The band of the Si-Cl stretch of Cl bonded to Si (mixed with the motion of the slab's own bonds; one mode per cell) at the reacting site before the step Cl* + H* → HCl(g) (with one atom from each of two neighbouring top atoms that aren't dimerised (SiH-Cl and SiH-H); each site atom also has an outer H) on Si(001)-2×1 with all other surface sites capped by H (slab model with a cell area of 2.4 nm²) was studied in DFT (PBEsol), where its mean internuclear distance r of the bonds taking part in the stretch equals 2.078 Å.

The band of the symmetric As-H stretch of AsH2 bonded to Ge (one mode per cell) at the reacting site after the step AsH3(g) + H* → AsH2* + H2(g) (at a surface Ge atom) on Ge(111)–H surface (slab model with a cell area of 1.2 nm²) was studied in rev-vdW-DF2 (remark: the product may have lower forms), where its mean internuclear distance r of the bonds taking part in the stretch equals 1.538 Å.

The band of the Al-F stretch of F bonded to Al (the lower in wavenumber of 2 such; 2 modes per cell) on a-Al₂O₃ surface at a coverage of 7.2 F atoms per nm² (slab model with a cell area of 1.1 nm²) was studied in rev-vdW-DF2 (remark: one small patch, and a learned potential made the glass), where its mean internuclear distance r of the bonds taking part in the stretch equals 1.672 Å.

The band of the antisymmetric C-H stretch of CH2 bonded to two C (mixed with the antisymmetric C-H stretch of CH2 bonded to C and Si; one mode per cell) at the reacting site after the step O-H* + Si(nPr)Cl3 → O-Si(nPr)Cl2* + HCl on OH-terminated amorphous SiO₂ (4.1 OH nm⁻²) (slab model with a cell area of 1.5 nm²) was studied in rev-vdW-DF2 (remark: one small patch, and a learned potential made the glass; the product may have lower forms), where its mean internuclear distance r of the bonds taking part in the stretch equals 1.105 Å.

The band of the Si-N stretch of NH2 bonded to Si (mixed with the motion of the slab's own bonds; one mode per cell) at the reacting site before the step Mo(CO)6 → Mo(CO)5* + CO on β-Si3N4(0001) with 6.0 NH2 and 6.0 NH per nm² (1.5 nm² cell) was studied in r2SCAN+rVV10, where its mean internuclear distance r of the bonds taking part in the stretch equals 1.728 Å, its Cartesian spring constant between the bonded atoms along the internuclear axis equals 20.2 eV/Å² and its weight of the assigned motion in the band equals 63 %.

Within DFT (PBEsol), the band of the symmetric Si-C stretch of CH3 bonded to Ru and Si (mixed with the skeletal bend at Ru bonded to C, 9 Ru and Si; one mode per cell) at the reacting site before the step Cl* + SiMe3* → SiMe3Cl (earlier: SiMe3Cl dissociates at its bond to Cl) on pristine Ru(0001) slab (slab model with a cell area of 1.0 nm²) is found to have a mean internuclear distance r of the bonds taking part in the stretch of 1.927 Å.

The band of the Hf-O stretch of OH bonded to Hf (mixed with the torsion of OH bonded to Hf; one mode per cell) at the reacting site before the step OH* + EtSH → SEt* + H2O on hydroxylated monoclinic HfO₂(1̄11) with terminal and bridging OH densities of 2.3 and 2.3 nm⁻² respectively (slab model with a cell area of 1.3 nm²) was studied in r2SCAN+rVV10, where its mean internuclear distance r of the bonds taking part in the stretch equals 2.037 Å, its Cartesian spring constant between the bonded atoms along the internuclear axis equals 12.6 eV/Å² and its weight of the assigned motion in the band equals 71 %.

The band of the Zn-O stretch of OH bonded to Zn (mixed with the torsion of OH bonded to Zn; 4 modes per cell) on hydroxylated wurtzite ZnO(101̄0) surface with 3.0 terminal OH, 3.0 bridging OH and 3.0 adsorbed H₂O per nm² (slab model with a cell area of 1.3 nm²) was studied in rev-vdW-DF2, where its mean internuclear distance r of the bonds taking part in the stretch equals 1.946 Å.